{"formula": "tetragonal Rb₂ZnGeSe₄", "sg": "I-42m", "xc": "r²SCAN+rVV10 shifted to the HSE06 gap", "photon energy at which the direct absorption coefficient reaches 1 μm⁻¹ [eV]": 3.28, "calculated excess of the optical onset over the energy gap [eV]": 0.62, "photon energy at which the direct absorption coefficient reaches 10 μm⁻¹ [eV]": 3.46, "α at 589 nm (direct transitions only) [per μm]": 0.00, "η_max of an ideal 0.5 μm thick solar cell (direct transitions only) [%]": 1.9}
{"formula": "monoclinic C₁₁H₁₅NO₂", "sg": "P2₁", "xc": "r²SCAN+rVV10 shifted to the HSE06 gap", "photon energy at which the direct absorption coefficient reaches 1 μm⁻¹ [eV]": 5.38, "calculated excess of the optical onset over the energy gap [eV]": 0.07, "photon energy at which the direct absorption coefficient reaches 10 μm⁻¹ [eV]": 5.63, "α at 589 nm (direct transitions only) [per μm]": 0.00, "η_max of an ideal 0.5 μm thick solar cell (direct transitions only) [%]": 0.0}
{"formula": "trigonal Cs₃Pb₂CdBr₉", "sg": "P-3m1", "xc": "r²SCAN+rVV10 shifted to the HSE06 gap", "photon energy at which the direct absorption coefficient reaches 1 μm⁻¹ [eV]": 3.13, "calculated excess of the optical onset over the energy gap [eV]": 0.30, "photon energy at which the direct absorption coefficient reaches 10 μm⁻¹ [eV]": 3.28, "α at 589 nm (direct transitions only) [per μm]": 0.00, "η_max of an ideal 0.5 μm thick solar cell (direct transitions only) [%]": 2.8}
{"formula": "monoclinic LuCr₄Am₃O₁₂", "sg": "Pm", "xc": "r²SCAN+U shifted to the HSE06 gap", "photon energy at which the direct absorption coefficient reaches 1 μm⁻¹ [eV]": 3.14, "calculated excess of the optical onset over the energy gap [eV]": 0.10, "photon energy at which the direct absorption coefficient reaches 10 μm⁻¹ [eV]": 3.21, "α at 589 nm (direct transitions only) [per μm]": 0.00, "η_max of an ideal 0.5 μm thick solar cell (direct transitions only) [%]": 3.0}
{"formula": "AcOCl", "sg": "P4/nmm", "xc": "r²SCAN shifted to the HSE06 gap", "photon energy at which the direct absorption coefficient reaches 1 μm⁻¹ [eV]": 6.67, "calculated excess of the optical onset over the energy gap [eV]": 0.87, "photon energy at which the direct absorption coefficient reaches 10 μm⁻¹ [eV]": 7.39, "α at 589 nm (direct transitions only) [per μm]": 0.00, "η_max of an ideal 0.5 μm thick solar cell (direct transitions only) [%]": 0.0}
{"formula": "triclinic C₁₉H₁₆FeOS", "sg": "P1", "xc": "r²SCAN+rVV10 shifted to the HSE06 gap", "photon energy at which the direct absorption coefficient reaches 1 μm⁻¹ [eV]": 3.93, "calculated excess of the optical onset over the energy gap [eV]": 0.03, "photon energy at which the direct absorption coefficient reaches 10 μm⁻¹ [eV]": 4.56, "α at 589 nm (direct transitions only) [per μm]": 0.00, "η_max of an ideal 0.5 μm thick solar cell (direct transitions only) [%]": 0.1}
{"formula": "monoclinic C₁₂H₁₅FN₂O₄", "sg": "C2", "xc": "r²SCAN+rVV10 shifted to the HSE06 gap", "photon energy at which the direct absorption coefficient reaches 1 μm⁻¹ [eV]": 4.42, "calculated excess of the optical onset over the energy gap [eV]": 0.00, "photon energy at which the direct absorption coefficient reaches 10 μm⁻¹ [eV]": 4.43, "α at 589 nm (direct transitions only) [per μm]": 0.00, "η_max of an ideal 0.5 μm thick solar cell (direct transitions only) [%]": 0.0}
{"formula": "orthorhombic La₃NbO₇", "sg": "C222₁", "xc": "r²SCAN shifted to the HSE06 gap", "photon energy at which the direct absorption coefficient reaches 1 μm⁻¹ [eV]": 4.84, "calculated excess of the optical onset over the energy gap [eV]": 0.34, "photon energy at which the direct absorption coefficient reaches 10 μm⁻¹ [eV]": 5.01, "α at 589 nm (direct transitions only) [per μm]": 0.00, "η_max of an ideal 0.5 μm thick solar cell (direct transitions only) [%]": 0.0}
{"formula": "monoclinic Cs₃Sm₂TmSe₆", "sg": "C2/m", "xc": "r²SCAN+rVV10 shifted to the HSE06 gap", "remark": "4f levels left out", "photon energy at which the direct absorption coefficient reaches 1 μm⁻¹ [eV]": 3.24, "calculated excess of the optical onset over the energy gap [eV]": 0.68, "photon energy at which the direct absorption coefficient reaches 10 μm⁻¹ [eV]": 3.33, "α at 589 nm (direct transitions only) [per μm]": 0.00, "η_max of an ideal 0.5 μm thick solar cell (direct transitions only) [%]": 2.1}
{"formula": "tetragonal Cs₂KPaF₈", "sg": "I-4m2", "xc": "r²SCAN shifted to the HSE06 gap", "photon energy at which the direct absorption coefficient reaches 1 μm⁻¹ [eV]": 6.74, "calculated excess of the optical onset over the energy gap [eV]": 0.01, "photon energy at which the direct absorption coefficient reaches 10 μm⁻¹ [eV]": 6.93, "α at 589 nm (direct transitions only) [per μm]": 0.00, "η_max of an ideal 0.5 μm thick solar cell (direct transitions only) [%]": 0.0}
{"formula": "monoclinic Gd(C₂O₄)Cl·3H₂O", "sg": "P2₁/c", "xc": "r²SCAN+rVV10 shifted to the HSE06 gap", "photon energy at which the direct absorption coefficient reaches 1 μm⁻¹ [eV]": 5.20, "calculated excess of the optical onset over the energy gap [eV]": 0.15, "photon energy at which the direct absorption coefficient reaches 10 μm⁻¹ [eV]": 5.96, "α at 589 nm (direct transitions only) [per μm]": 0.00, "η_max of an ideal 0.5 μm thick solar cell (direct transitions only) [%]": 0.0}
{"formula": "monoclinic Sr(N₃)Br", "sg": "P2₁/m", "xc": "r²SCAN shifted to the HSE06 gap", "photon energy at which the direct absorption coefficient reaches 1 μm⁻¹ [eV]": 5.58, "calculated excess of the optical onset over the energy gap [eV]": 0.38, "photon energy at which the direct absorption coefficient reaches 10 μm⁻¹ [eV]": 5.77, "α at 589 nm (direct transitions only) [per μm]": 0.00, "η_max of an ideal 0.5 μm thick solar cell (direct transitions only) [%]": 0.0}
{"formula": "trigonal KBiTeO₆", "sg": "P312", "xc": "r²SCAN shifted to the HSE06 gap", "photon energy at which the direct absorption coefficient reaches 1 μm⁻¹ [eV]": 3.60, "calculated excess of the optical onset over the energy gap [eV]": 0.52, "photon energy at which the direct absorption coefficient reaches 10 μm⁻¹ [eV]": 3.98, "α at 589 nm (direct transitions only) [per μm]": 0.00, "η_max of an ideal 0.5 μm thick solar cell (direct transitions only) [%]": 1.2}
{"formula": "trigonal TlYGeCl₆", "sg": "P312", "xc": "r²SCAN+rVV10 shifted to the HSE06 gap", "photon energy at which the direct absorption coefficient reaches 1 μm⁻¹ [eV]": 4.77, "calculated excess of the optical onset over the energy gap [eV]": 0.23, "photon energy at which the direct absorption coefficient reaches 10 μm⁻¹ [eV]": 4.80, "α at 589 nm (direct transitions only) [per μm]": 0.00, "η_max of an ideal 0.5 μm thick solar cell (direct transitions only) [%]": 0.0}
{"formula": "monoclinic CsKTl₂I₄", "sg": "P2/m", "xc": "r²SCAN+rVV10 shifted to the HSE06 gap", "photon energy at which the direct absorption coefficient reaches 1 μm⁻¹ [eV]": 4.03, "calculated excess of the optical onset over the energy gap [eV]": 0.42, "photon energy at which the direct absorption coefficient reaches 10 μm⁻¹ [eV]": 4.52, "α at 589 nm (direct transitions only) [per μm]": 0.00, "η_max of an ideal 0.5 μm thick solar cell (direct transitions only) [%]": 0.2}
{"formula": "triclinic C₇H₁₇NO₇S", "sg": "P-1", "xc": "r²SCAN+rVV10 shifted to the HSE06 gap", "photon energy at which the direct absorption coefficient reaches 1 μm⁻¹ [eV]": 7.79, "calculated excess of the optical onset over the energy gap [eV]": 0.57, "photon energy at which the direct absorption coefficient reaches 10 μm⁻¹ [eV]": 8.77, "α at 589 nm (direct transitions only) [per μm]": 0.00, "η_max of an ideal 0.5 μm thick solar cell (direct transitions only) [%]": 0.0}
{"formula": "rhombohedral KCuAl₂Cl₈", "sg": "R-3", "xc": "r²SCAN+rVV10 shifted to the HSE06 gap", "photon energy at which the direct absorption coefficient reaches 1 μm⁻¹ [eV]": 5.74, "calculated excess of the optical onset over the energy gap [eV]": 1.29, "photon energy at which the direct absorption coefficient reaches 10 μm⁻¹ [eV]": 6.09, "α at 589 nm (direct transitions only) [per μm]": 0.00, "η_max of an ideal 0.5 μm thick solar cell (direct transitions only) [%]": 0.0}
{"formula": "CsGaO2", "sg": "Pbca", "xc": "r²SCAN shifted to the HSE06 gap", "photon energy at which the direct absorption coefficient reaches 1 μm⁻¹ [eV]": 5.14, "calculated excess of the optical onset over the energy gap [eV]": 0.16, "photon energy at which the direct absorption coefficient reaches 10 μm⁻¹ [eV]": 5.72, "α at 589 nm (direct transitions only) [per μm]": 0.00, "η_max of an ideal 0.5 μm thick solar cell (direct transitions only) [%]": 0.0}
{"formula": "orthorhombic LiNpSb₂O₈", "sg": "Cmmm", "xc": "r²SCAN shifted to the HSE06 gap", "photon energy at which the direct absorption coefficient reaches 1 μm⁻¹ [eV]": 3.45, "calculated excess of the optical onset over the energy gap [eV]": 0.59, "photon energy at which the direct absorption coefficient reaches 10 μm⁻¹ [eV]": 5.26, "α at 589 nm (direct transitions only) [per μm]": 0.00, "η_max of an ideal 0.5 μm thick solar cell (direct transitions only) [%]": 1.3}
{"formula": "rhombohedral PmHBr₂", "sg": "R3m", "xc": "r²SCAN+rVV10 shifted to the HSE06 gap", "remark": "4f levels left out", "photon energy at which the direct absorption coefficient reaches 1 μm⁻¹ [eV]": 4.62, "calculated excess of the optical onset over the energy gap [eV]": 0.01, "photon energy at which the direct absorption coefficient reaches 10 μm⁻¹ [eV]": 4.80, "α at 589 nm (direct transitions only) [per μm]": 0.00, "η_max of an ideal 0.5 μm thick solar cell (direct transitions only) [%]": 0.0}
{"formula": "PmTiSbO6", "sg": "P-31c", "xc": "r²SCAN shifted to the HSE06 gap", "remark": "4f levels left out", "photon energy at which the direct absorption coefficient reaches 1 μm⁻¹ [eV]": 5.01, "calculated excess of the optical onset over the energy gap [eV]": 0.21, "photon energy at which the direct absorption coefficient reaches 10 μm⁻¹ [eV]": 5.17, "α at 589 nm (direct transitions only) [per μm]": 0.00, "η_max of an ideal 0.5 μm thick solar cell (direct transitions only) [%]": 0.0}
{"formula": "SmF3", "sg": "Pnma", "xc": "r²SCAN shifted to the HSE06 gap", "remark": "4f levels left out", "photon energy at which the direct absorption coefficient reaches 1 μm⁻¹ [eV]": 10.26, "calculated excess of the optical onset over the energy gap [eV]": 0.07, "photon energy at which the direct absorption coefficient reaches 10 μm⁻¹ [eV]": 10.53, "α at 589 nm (direct transitions only) [per μm]": 0.00, "η_max of an ideal 0.5 μm thick solar cell (direct transitions only) [%]": 0.0}
{"formula": "monoclinic Rb₂Tl₂SnBr₆", "sg": "C2/m", "xc": "r²SCAN+rVV10 shifted to the HSE06 gap", "photon energy at which the direct absorption coefficient reaches 1 μm⁻¹ [eV]": 3.28, "calculated excess of the optical onset over the energy gap [eV]": 0.08, "photon energy at which the direct absorption coefficient reaches 10 μm⁻¹ [eV]": 3.59, "α at 589 nm (direct transitions only) [per μm]": 0.00, "η_max of an ideal 0.5 μm thick solar cell (direct transitions only) [%]": 2.3}
{"formula": "CuZnF5", "sg": "C2/c", "xc": "r²SCAN shifted to the HSE06 gap", "photon energy at which the direct absorption coefficient reaches 1 μm⁻¹ [eV]": 3.16, "calculated excess of the optical onset over the energy gap [eV]": 0.16, "photon energy at which the direct absorption coefficient reaches 10 μm⁻¹ [eV]": 3.50, "α at 589 nm (direct transitions only) [per μm]": 0.00, "η_max of an ideal 0.5 μm thick solar cell (direct transitions only) [%]": 3.5}
{"formula": "monoclinic barium disilicate (BaSi₂O₅)", "sg": "C2/c", "xc": "r²SCAN shifted to the HSE06 gap", "photon energy at which the direct absorption coefficient reaches 1 μm⁻¹ [eV]": 6.90, "calculated excess of the optical onset over the energy gap [eV]": 0.33, "photon energy at which the direct absorption coefficient reaches 10 μm⁻¹ [eV]": 8.14, "α at 589 nm (direct transitions only) [per μm]": 0.00, "η_max of an ideal 0.5 μm thick solar cell (direct transitions only) [%]": 0.0}
{"formula": "monoclinic K₂CrO₃", "sg": "C2/c", "xc": "r²SCAN+U shifted to the HSE06 gap", "photon energy at which the direct absorption coefficient reaches 1 μm⁻¹ [eV]": 3.56, "calculated excess of the optical onset over the energy gap [eV]": 0.06, "photon energy at which the direct absorption coefficient reaches 10 μm⁻¹ [eV]": 4.62, "α at 589 nm (direct transitions only) [per μm]": 0.00, "η_max of an ideal 0.5 μm thick solar cell (direct transitions only) [%]": 0.7}
{"formula": "triclinic C₁₂H₃₄B₁₂N₄", "sg": "P-1", "xc": "r²SCAN+rVV10 shifted to the HSE06 gap", "photon energy at which the direct absorption coefficient reaches 1 μm⁻¹ [eV]": 5.84, "calculated excess of the optical onset over the energy gap [eV]": 0.04, "photon energy at which the direct absorption coefficient reaches 10 μm⁻¹ [eV]": 5.87, "α at 589 nm (direct transitions only) [per μm]": 0.00, "η_max of an ideal 0.5 μm thick solar cell (direct transitions only) [%]": 0.0}
{"formula": "Cs6HF5", "sg": "C2/m", "xc": "r²SCAN+rVV10 shifted to the HSE06 gap", "photon energy at which the direct absorption coefficient reaches 1 μm⁻¹ [eV]": 5.21, "calculated excess of the optical onset over the energy gap [eV]": 0.55, "photon energy at which the direct absorption coefficient reaches 10 μm⁻¹ [eV]": 5.32, "α at 589 nm (direct transitions only) [per μm]": 0.00, "η_max of an ideal 0.5 μm thick solar cell (direct transitions only) [%]": 0.0}
{"formula": "orthorhombic molybdic anhydride (MoO₃)", "sg": "Pna2₁", "xc": "r²SCAN shifted to the HSE06 gap", "photon energy at which the direct absorption coefficient reaches 1 μm⁻¹ [eV]": 3.52, "calculated excess of the optical onset over the energy gap [eV]": 0.44, "photon energy at which the direct absorption coefficient reaches 10 μm⁻¹ [eV]": 3.89, "α at 589 nm (direct transitions only) [per μm]": 0.00, "η_max of an ideal 0.5 μm thick solar cell (direct transitions only) [%]": 1.5}
{"formula": "triclinic C₈H₁₄N₂O₇", "sg": "P-1", "xc": "r²SCAN+rVV10 shifted to the HSE06 gap", "photon energy at which the direct absorption coefficient reaches 1 μm⁻¹ [eV]": 5.62, "calculated excess of the optical onset over the energy gap [eV]": 0.02, "photon energy at which the direct absorption coefficient reaches 10 μm⁻¹ [eV]": 5.63, "α at 589 nm (direct transitions only) [per μm]": 0.00, "η_max of an ideal 0.5 μm thick solar cell (direct transitions only) [%]": 0.0}
{"formula": "tetragonal BaSrCl₂F₂", "sg": "P4mm", "xc": "r²SCAN shifted to the HSE06 gap", "photon energy at which the direct absorption coefficient reaches 1 μm⁻¹ [eV]": 7.67, "calculated excess of the optical onset over the energy gap [eV]": 0.79, "photon energy at which the direct absorption coefficient reaches 10 μm⁻¹ [eV]": 8.11, "α at 589 nm (direct transitions only) [per μm]": 0.00, "η_max of an ideal 0.5 μm thick solar cell (direct transitions only) [%]": 0.0}
{"formula": "Nd2As4O9", "sg": "P-1", "xc": "r²SCAN shifted to the HSE06 gap", "remark": "4f levels left out", "photon energy at which the direct absorption coefficient reaches 1 μm⁻¹ [eV]": 4.65, "calculated excess of the optical onset over the energy gap [eV]": 0.12, "photon energy at which the direct absorption coefficient reaches 10 μm⁻¹ [eV]": 5.17, "α at 589 nm (direct transitions only) [per μm]": 0.00, "η_max of an ideal 0.5 μm thick solar cell (direct transitions only) [%]": 0.0}